Computed values

Within transition-state theory on r²SCAN+rVV10, the reaction MoCl5 → MoCl4* + Cl* at a full inhibitor layer of butanethiol (bound by BuSH + F* → C4H9S* + HF; 4.2 per nm²), less one molecule per cell, on fluorine-functionalized amorphous HfO2 at a coverage of 6.7 F/nm² (1.19 nm² periodic slab, gas held at 10 Pa) (remark: not checked against measurements; one patch of a glass that a learned potential made; the slab has a lower form; with estimated vibrations) is found to have a log10 A (s⁻¹), reaction from the adsorbed state, 400 °C of 13.2 and a log10 of the rate constant from the adsorbed state in s⁻¹ at 400 °C of 3.6.

Within transition-state theory on HSE06-D3(BJ)//r²SCAN+rVV10, the reaction Ru(dmbd)(CO)3 → Ru(dmbd)(CO)2* + CO (Ru(dmbd)(CO)3 = tricarbonyl(2,3-dimethylbutadiene)ruthenium) on Si(100)-(2×1), with one OH and one H on each dimer, and every OH on the same side of the row (1.18 nm² cell, gas at 10 Pa) (remark: not checked against measurements; with estimated vibrations) is found to have an EA (Arrhenius) for volatile product desorption at 250 °C of 0.09 eV and a lg(k_des/s⁻¹) for gaseous product desorption, T = 250 °C of 12.4.

The reaction O-H* + Mo(C6H6)2 → O-Mo(C6H6)(C6H6·H)* on amorphous MoO3 surface bearing 4.1 OH groups per square nanometer, a model of the native oxide on Mo metal (in-plane cell area 1.46 nm²) was studied in HSE06-D3(BJ)//r²SCAN+rVV10 (remark: not checked against measurements; a structure isn't fully relaxed; one patch of a glass that a learned potential made), where its adsorbed-product state energy with respect to the isolated reactants equals -2.16 eV.

Within transition-state theory on r²SCAN+rVV10, the reaction [C4H7O2]* + Ru(EtCp)2 → EtCp* + [C4H7O2]Ru(EtCp)* (Ru(EtCp)2 = bis(ethylcyclopentadienyl)ruthenium) at a full inhibitor layer of butanoic acid (bound by nPrCOOH → C4H7O2* + ½ H2; 5.6 per nm²), less one molecule per cell, on bare TiN(100) (1.78 nm² cell, gas at 10 Pa) (remark: not checked against measurements; a lower path may exist; from a constrained structure, not a true saddle; the final products' energy is unknown; with estimated vibrations) is found to have a common logarithm of the net per-site reaction rate in s⁻¹ at 150 °C, competition from other reactions ignored of -59.4, a common logarithm of the net per-site reaction rate in s⁻¹ at 250 °C, competition from other reactions ignored of -48.2 and a common logarithm of the net per-site reaction rate in s⁻¹ at 350 °C, competition from other reactions ignored of -40.6.

Within rev-vdW-DF2//r²SCAN+rVV10, the reaction [C7H5O2]* + MoCl5 → Cl* + [C7H5O2]MoCl4* at a full inhibitor layer of benzoic acid (bound by PhCOOH → C7H5O2* + ½ H2; 2.0 per nm²) on bare Mo(110) (1.54 nm² cell) (remark: not checked against measurements) is found to have an adsorbed-product state energy with respect to the isolated reactants of -1.55 eV.

Within HSE06-D3(BJ)//r²SCAN+rVV10, the reaction Ru(EtCp)* + H2 → RuH(EtCp)* + H* (with that H on an atom that held the fragment) on amorphous WO3 with 4.1 OH per nm² (a model of tungsten's native oxide), carrying the product of O-H* + Ru(EtCp)(dmpd) → O-Ru(EtCp)* + Hdmpd (in-plane cell area 1.46 nm²) (remark: not checked against measurements; its electronic state is in doubt; one patch of a glass that a learned potential made; the adsorbed and transition states count from slightly different forms of the surface; the precursor's own reaction is doubtful; the reference surface relaxed to a lower form) is found to have an Ea from the adsorbed state of 1.46 eV.

Within transition-state theory on rev-vdW-DF2//r²SCAN+rVV10, the reaction Ru(EtCp)2 → C14H17Ru* + H* (by C-H scission; Ru(EtCp)2 = bis(ethylcyclopentadienyl)ruthenium) on clean Ru(10-10) (0.92 nm² periodic slab, gas held at 10 Pa) (remark: this method missed its lab check on sticking probabilities; crowded by its periodic images; its electronic state is in doubt; r2SCAN+rVV10's magnetism here may be an artefact) is found to have a log10 kr (reverse reaction, kr in s⁻¹) at 250 °C of 6.8 and a base-10 logarithm of the reactive sticking coefficient, 250 °C of 0.0.

Within rev-vdW-DF2//r²SCAN+rVV10, the reaction MoCl5 → MoCl4* + Cl* at a full inhibitor layer of pyridine (bound by pyridine → C5H4N* + ½ H2; 4.2 per nm²), less one molecule per cell, on bare Pt(111) (1.67 nm² cell) (remark: not checked against measurements; its electronic state is in doubt; the inhibitors move aside, over an unknown barrier) is found to have an adsorbed-product state energy with respect to the isolated reactants of -1.73 eV.

Within r²SCAN+rVV10, the reaction Ru(tmm)(CO)3 → Ru(tmm)(CO)2* + CO (Ru(tmm)(CO)3 = tricarbonyl(trimethylenemethane)ruthenium) at a full inhibitor layer of butylphosphonic acid (bound by BuPO3H2 + OH* → PC4H10O3* + H2O; 3.8 per nm²) on Ru(0001) surface covered by disordered RuO2 with 3.8 OH/nm² (Ru native-oxide model) (in-plane cell area 1.57 nm²) (remark: not checked against measurements; from a constrained structure, not a true saddle; one patch of a glass that a learned potential made) is found to have a transition-state energy relative to the separated reactants of 3.26 eV, an Ea from the adsorbed state of 3.98 eV and a ΔETS = ETS(with inhibitor) − ETS(without inhibitor), best site on each surface of 2.94 eV.

Within r²SCAN+rVV10, the reaction [Cl]* + Hf(NMe2)4 → NMe2* + [Cl]Hf(NMe2)3 (Hf(NMe2)4 = tetrakis(dimethylamido)hafnium) at a full inhibitor layer of dichlorodimethylsilane (bound by SiMe2Cl2 → SiC2H6* + 2 Cl*; 2.0 per nm²) on clean W(110) (in-plane cell area 1.48 nm²) (remark: not checked against measurements; from a constrained structure, not a true saddle) is found to have a transition-state energy relative to the separated reactants of 0.01 eV and an Ea from the adsorbed state of 0.87 eV.

Tetrakis(dimethylamido)hafnium adsorbed on a full inhibitor layer of aniline (bound by aniline → aniline*; 1.3 per nm²) on clean Ir(111) (in-plane cell area 1.59 nm²) was studied in transition-state theory on r²SCAN+rVV10 (remark: not checked against measurements; with estimated vibrations), where its Arrhenius activation energy of molecular desorption at 250 °C equals 1.24 eV, its log10 of the frequency factor for molecular desorption in s⁻¹ at 250 °C equals 19.1, its common logarithm of k_des in s⁻¹ for the molecularly adsorbed species leaving intact at 150 °C equals 4.3, its common logarithm of k_des in s⁻¹ for the molecularly adsorbed species leaving intact at 250 °C equals 7.1 and its common logarithm of k_des in s⁻¹ for the molecularly adsorbed species leaving intact at 350 °C equals 9.0.

TiBr4 adsorbed on a full inhibitor layer of (dimethylamino)trimethylsilane (bound by SiMe3(NMe2) + H* → SiC3H9* + C2H7N; 2.8 per nm²) on OH-terminated amorphous SiO2 (4.1 OH nm⁻²) (in-plane cell area 1.45 nm²) was studied in transition-state theory on optB88-vdW//r²SCAN+rVV10 (remark: not checked against measurements; one patch of a glass that a learned potential made; the slab has a lower form; with estimated vibrations), where its common logarithm of k_des in s⁻¹ for the molecularly adsorbed species leaving intact at 250 °C equals 11.8 and its common logarithm of k_des in s⁻¹ for the molecularly adsorbed species leaving intact at 400 °C equals 13.0.

The reaction N-H* + Ru(EtCp)2 → N-Ru(EtCp)* + EtCpH (Ru(EtCp)2 = bis(ethylcyclopentadienyl)ruthenium) at a full inhibitor layer of phenol (bound by phenol → C6H5O* + H*; 1.7 per nm²) on amorphous Si3N4 surface with 4.3 NH2 nm⁻² and 4.3 NH nm⁻² (in-plane cell area 1.16 nm²) was studied in ωB97M-V//r²SCAN+rVV10 (remark: not checked against measurements; its edge-sharing tetrahedra may be unusually reactive; one patch of a glass that a learned potential made; the slab has a lower form), where its transition-state energy relative to the separated reactants equals 2.08 eV, its Ea from the adsorbed state equals 3.29 eV, its ΔETS = ETS(with inhibitor) − ETS(without inhibitor), best site on each surface equals 0.10 eV, its adsorbed-product state energy with respect to the isolated reactants equals 1.22 eV and its reaction energy to the fully separated products, referenced to the separated reactants equals 1.94 eV.

The reaction O-H* + HfCp(NMe2)3 → O-Hf(NMe2)3* + CpH (HfCp(NMe2)3 = (cyclopentadienyl)tris(dimethylamido)hafnium) on 4H-SiC(0001), with one OH on each top Si atom (0.98 nm² cell) was studied in optB88-vdW//r²SCAN+rVV10 (remark: not checked against measurements; on the hexagonally stacked one of this polytype's two terraces; other bonds change too; the gaseous product is hardly bound there), where its adsorbed-product state energy with respect to the isolated reactants equals -0.79 eV.

The reaction MoO2Cl2 → MoO2Cl* + Cl* at a full inhibitor layer of bis(dimethylamino)dimethylsilane (bound by SiMe2(NMe2)2 → SiC4H12N* + C2H6N*; 1.3 per nm²), less one molecule per cell, on bare cubic TaN(100), distorted (1.54 nm² periodic slab, gas held at 10 Pa) was studied in transition-state theory on optB88-vdW//r²SCAN+rVV10 (remark: not checked against measurements; its electronic state is in doubt; other bonds change too; the ideal slab's distortion is peculiar to this cell; with estimated vibrations), where its log10 kr (reverse reaction, kr in s⁻¹) at 400 °C equals 3.4.

The reaction Si(nPr)(OMe)3 → C6H15O3Si* + H* (by C-H scission; Si(nPr)(OMe)3 = trimethoxy(propyl)silane) on clean C54-TiSi2(001) surface (1.57 nm² periodic slab, gas held at 10 Pa) was studied in transition-state theory on rev-vdW-DF2//r²SCAN+rVV10 (remark: this method missed its lab check on sticking probabilities; a lower, reacted state exists; assumes that the H is carried off; includes a rearrangement of the surface; the slab has a lower form), where its common logarithm of the net per-site reaction rate in s⁻¹ at 150 °C, competition from other reactions ignored equals 3.3, its common logarithm of the net per-site reaction rate in s⁻¹ at 250 °C, competition from other reactions ignored equals 4.2, its common logarithm of the net per-site reaction rate in s⁻¹ at 350 °C, competition from other reactions ignored equals 4.2 and its common logarithm of the net per-site reaction rate in s⁻¹ at 450 °C, competition from other reactions ignored equals 3.8.

Within rev-vdW-DF2//r²SCAN+rVV10, the reaction Ru(tmm)(CO)3 → Ru(CO)3* + tmm* (Ru(tmm)(CO)3 = tricarbonyl(trimethylenemethane)ruthenium) at a full inhibitor layer of 1,3-diisopropylimidazol-2-ylidene (bound by IiPr → IiPr*; 1.3 per nm²) on clean Cu(111) (in-plane cell area 1.48 nm²) (remark: not checked against measurements; from a constrained structure, not a true saddle; the top may be a constrained point on the way into the layer) is found to have a transition-state energy relative to the separated reactants of 1.08 eV and a ΔETS = ETS(with inhibitor) − ETS(without inhibitor), best site on each surface of 1.09 eV.

Within r²SCAN+rVV10, the reaction O-[C3H9Si]* + Ru(EtCp)2 → O-Ru(EtCp)* + [C3H9Si]EtCp (Ru(EtCp)2 = bis(ethylcyclopentadienyl)ruthenium) at a full inhibitor layer of (dimethylamino)trimethylsilane (bound by SiMe3(NMe2) + H* → SiC3H9* + C2H7N; 2.8 per nm²), less one molecule per cell, on OH-covered wurtzite CoO(0001) (5.7 bridging OH/nm²) as a model for the native oxide on Co (in-plane cell area 1.40 nm²) (remark: not checked against measurements; a higher saddle may lie on the way; from a constrained structure, not a true saddle) is found to have a transition-state energy relative to the separated reactants of 3.17 eV and an Ea from the adsorbed state of 4.20 eV.

The reaction O-H* + MoCl5 → O-MoCl4* + HCl at a full inhibitor layer of aniline (bound by aniline + OH* → C6H6N* + H2O; 3.3 per nm²) on hydroxylated hexagonal La2O3(0001) (10.0 OH/nm²) (in-plane cell area 1.20 nm²) was studied in HSE06-D3(BJ)//r²SCAN+rVV10 (remark: not checked against measurements; a surface atom is drawn up, over an unknown barrier; other bonds change too; the reference layer relaxed to a lower form; the slab has a lower form; the surface has many forms, and lower ones may exist), where its reaction energy to the fully separated products, referenced to the separated reactants equals -0.91 eV.

Within transition-state theory on HSE06-D3(BJ)//r²SCAN+rVV10, the reaction O-[C4H12NSi]* + HfCl4 → O-HfCl3* + [C4H12NSi]Cl at a full inhibitor layer of bis(dimethylamino)dimethylsilane (bound by SiMe2(NMe2)2 + H* → SiC4H12N* + C2H7N; 1.8 per nm²) on OH-terminated amorphous Al2O3 (7.2 OH nm⁻²) (1.11 nm² periodic slab, gas held at 10 Pa) (remark: not checked against measurements; an unconfirmed saddle; one patch of a glass that a learned potential made; the separated products may be too high; the slab has a lower form; with estimated vibrations) is found to have a common logarithm of the net per-site reaction rate in s⁻¹ at 350 °C, competition from other reactions ignored of -5.3.

Within r²SCAN+rVV10, the reaction MoOCl4 → MoOCl3* + Cl* (opening one of the surface's Si-Ge bonds) on Si0.5Ge0.5(100)-(2×1), with one H on each dimer atom (1.22 nm² cell) (remark: this method missed its lab check on barriers; a lower path may exist; a spin crossing wasn't calculated; a structure isn't fully relaxed; an electron probably moves on adsorption; its electronic state is in doubt; one random arrangement of the alloy; other bonds change too) is found to have an Ea from the adsorbed state of 0.88 eV.